[r2SCAN] Li2AgAuS2 (C2/m): density = 5.560 g/cm³, mean distance to the nearest neighbour = 2.389 Å, mean distance from Ag to its 2 nearest neighbours = 2.429 Å, mean distance from Au to its 2 nearest neighbours = 2.327 Å
[PBEsol] La2O3 (C2/m): density = 6.778 g/cm³, mean distance to the nearest neighbour = 2.418 Å, lattice constant a = 6.767 Å, lattice constant b = 3.905 Å, lattice constant c = 6.041 Å, β of the conventional cell = 90.03 ° [experimental value: La2O3 (hexagonal La2O3 type, P-3m1): density = 6.57 g/cm³ (X-ray density from lattice constants, X-ray diffraction)]
[r2SCAN] La1 Mo2 N6 Y1 (Amm2): density = 5.814 g/cm³, mean distance to the nearest neighbour = 1.962 Å, lattice constant a = 6.161 Å, lattice constant b = 3.485 Å, lattice constant c = 13.40 Å, mean distance from the Mo site to its 4 nearest neighbours = 1.877 Å
[r2SCAN] Ti3Cu2NiGaAl2 (Amm2): density = 5.900 g/cm³, mean distance to the nearest neighbour = 2.514 Å, lattice constant a = 3.116 Å, lattice constant b = 11.87 Å, lattice constant c = 6.895 Å, mean distance from the Cu site to its 11 nearest neighbours = 2.700 Å
[HSE06] Zn2HfO4 (Cmmm): density = 7.408 g/cm³, mean distance to the nearest neighbour = 1.972 Å, lattice constant a = 5.756 Å, lattice constant b = 8.999 Å, lattice constant c = 3.231 Å, mean distance from the Hf site to its 6 nearest neighbours = 2.103 Å
[r2SCAN] W2Ti (Cmcm): density = 14.46 g/cm³, mean distance to the nearest neighbour = 2.669 Å, lattice constant a = 3.152 Å, lattice constant b = 13.33 Å, lattice constant c = 4.542 Å, mean distance from the Ti site to its 8 nearest neighbours = 2.768 Å
[r2SCAN] Ge2 N2 O1 (I4/mmm): density = 4.774 g/cm³, mean distance to the nearest neighbour = 1.829 Å, lattice constant a = 3.664 Å, lattice constant c = 9.807 Å, mean distance from the Ge site to its 5 nearest neighbours = 1.921 Å
[r2SCAN] Ir1 Li1 O2 (P-3m1): density = 9.324 g/cm³, mean distance to the nearest neighbour = 2.131 Å, lattice constant a = 3.108 Å, lattice constant c = 4.920 Å, mean distance from the O site to its 6 nearest neighbours = 2.181 Å